Task: estimate the PBEsol+SOC result for FeNa2H4 in Fmmm, no. 69 (FM configuration).
Answer: calculated electronic band gap 0.00 eV